DFT results

At the DFT-PBEsol level, trigonal MoTi5 [P-3m1, trigonal] shows a resistivity times mean free path, ρλ (along c) of 8.011 10⁻¹⁶ Ω m².